Calculated properties

Compound	Theory	Remark	Valence band maximum relative to the vacuum level [eV]
Si(111), with one Cl on each top Si atom	HSE06//r²SCAN+rVV10	a thin slab's edges, which may be those of its other face	-6.25